DFT results

DFT (PBE) run on Cd3S4Zn (#38), Ima2 order finished: volume = 24.5 Å³/atom